Computed values

compound; system; method; monoclinic angle [degrees]; volume per cation site [Å³]
monoclinic P21/c phase of HfO2 with 3.12 cat.% Sr, a compensating O-vacancy site fraction of 1.56% and an uncompensated one of 3.12%; σ = 0, single SQS configuration, Hf31SrO61; r2SCAN+rVV10; 98.9; 34.26